{"compound": "gaseous Cu(hfac)(vtms)", "system": "name: (hexafluoroacetylacetonato)(vinyltrimethylsilane)copper", "method": "ωB97M-V without VV10//ωB97X-D3(BJ)", "remark": "not checked against measurements", "average static electronic dipole polarizability [Å^3]": 27.1}
{"compound": "gaseous Si(O)H(OH)", "system": "name: hydrido(hydroxo)oxosilicon", "method": "ωB97M-V without VV10//ωB97X-D3(BJ)", "remark": "not checked against measurements", "average static electronic dipole polarizability [Å^3]": 4.79}
{"compound": "gaseous Te(iPr)Cl", "system": "name: chloro(isopropyl)tellurium", "method": "ωB97M-V without VV10//ωB97X-D3(BJ)", "remark": "not checked against measurements", "average static electronic dipole polarizability [Å^3]": 13.9}
{"compound": "gaseous W(CO)2(PH3)", "system": "name: dicarbonyl(phosphine)tungsten", "method": "ωB97M-V without VV10//ωB97X-D3(BJ)", "remark": "not checked against measurements", "average static electronic dipole polarizability [Å^3]": 15.8}
{"compound": "gaseous MoSCl", "system": "name: chlorosulfidomolybdenum", "method": "ωB97M-V without VV10//ωB97X-D3(BJ)", "remark": "not checked against measurements", "average static electronic dipole polarizability [Å^3]": 12.1}
{"compound": "gaseous Sn(nBu)Cl2", "system": "name: butyldichlorotin", "method": "ωB97M-V without VV10//ωB97X-D3(BJ)", "remark": "not checked against measurements", "average static electronic dipole polarizability [Å^3]": 18.0}
{"compound": "gaseous Al(O2CH)3", "system": "name: tris(formato)aluminium", "method": "ωB97M-V without VV10//ωB97X-D3(BJ)", "remark": "not checked against measurements", "average static electronic dipole polarizability [Å^3]": 10.0}
{"compound": "gaseous AlMe2(SH)", "system": "name: dimethyl(sulfanyl)aluminium", "method": "ωB97M-V without VV10//ωB97X-D3(BJ)", "remark": "not checked against measurements", "average static electronic dipole polarizability [Å^3]": 11.1}
{"compound": "gaseous nBuSH", "system": "name: 1-butanethiol", "method": "ωB97M-V without VV10//ωB97X-D3(BJ)", "remark": "not checked against measurements", "average static electronic dipole polarizability [Å^3]": 11.0}
{"compound": "gaseous Ga(tBu)3", "system": "name: tris(tert-butyl)gallium", "method": "ωB97M-V without VV10//ωB97X-D3(BJ)", "remark": "not checked against measurements", "average static electronic dipole polarizability [Å^3]": 26.8}
{"compound": "gaseous Pt(acac)2", "system": "name: bis(acetylacetonato)platinum", "method": "ωB97M-V without VV10//ωB97X-D3(BJ)", "remark": "not checked against measurements", "average static electronic dipole polarizability [Å^3]": 27.2}
{"compound": "gaseous ClF3", "system": "name: chlorine trifluoride", "method": "ωB97M-V without VV10//ωB97X-D3(BJ)", "remark": "not checked against measurements", "average static electronic dipole polarizability [Å^3]": 4.06}
{"compound": "gaseous PH(OH)", "system": "name: hydrido(hydroxo)phosphorus", "method": "ωB97M-V without VV10//ωB97X-D3(BJ)", "remark": "not checked against measurements", "average static electronic dipole polarizability [Å^3]": 4.98}
{"compound": "gaseous HfMe", "system": "name: methylhafnium", "method": "ωB97M-V without VV10//ωB97X-D3(BJ)", "remark": "not checked against measurements", "average static electronic dipole polarizability [Å^3]": 15.6}
{"compound": "gaseous InH(OH2)", "system": "name: aquahydridoindium", "method": "ωB97M-V without VV10//ωB97X-D3(BJ)", "remark": "not checked against measurements", "average static electronic dipole polarizability [Å^3]": 9.23}
{"compound": "gaseous GeH(OMe)3", "system": "name: trimethoxygermane", "method": "ωB97M-V without VV10//ωB97X-D3(BJ)", "remark": "not checked against measurements", "average static electronic dipole polarizability [Å^3]": 11.7}
{"compound": "gaseous In(C5Me5)", "system": "name: (pentamethylcyclopentadienyl)indium", "method": "ωB97M-V without VV10//ωB97X-D3(BJ)", "remark": "not checked against measurements", "average static electronic dipole polarizability [Å^3]": 23.9}
{"compound": "gaseous GeI", "system": "name: iodogermylidyne radical", "method": "ωB97M-V without VV10//ωB97X-D3(BJ)", "remark": "not checked against measurements", "average static electronic dipole polarizability [Å^3]": 10.9}
{"compound": "gaseous SnMe(NH2)3", "system": "name: triamido(methyl)tin", "method": "ωB97M-V without VV10//ωB97X-D3(BJ)", "remark": "not checked against measurements", "average static electronic dipole polarizability [Å^3]": 11.9}
{"compound": "gaseous RuO2I2", "system": "name: diiododioxoruthenium", "method": "ωB97M-V without VV10//ωB97X-D3(BJ)", "remark": "not checked against measurements", "average static electronic dipole polarizability [Å^3]": 16.6}
{"compound": "gaseous SnFI3", "system": "name: fluorotriiodotin", "method": "ωB97M-V without VV10//ωB97X-D3(BJ)", "remark": "not checked against measurements", "average static electronic dipole polarizability [Å^3]": 21.6}
{"compound": "gaseous MoCl3(NEt2)", "system": "name: trichloro(diethylamido)molybdenum", "method": "ωB97M-V without VV10//ωB97X-D3(BJ)", "remark": "not checked against measurements", "average static electronic dipole polarizability [Å^3]": 21.6}
{"compound": "gaseous MoCl2Br", "system": "name: bromodichloromolybdenum", "method": "ωB97M-V without VV10//ωB97X-D3(BJ)", "remark": "not checked against measurements", "average static electronic dipole polarizability [Å^3]": 13.6}
{"compound": "gaseous Ir(SiH3)(CO)3", "system": "name: tricarbonyl(silyl)iridium", "method": "ωB97M-V without VV10//ωB97X-D3(BJ)", "remark": "not checked against measurements", "average static electronic dipole polarizability [Å^3]": 17.1}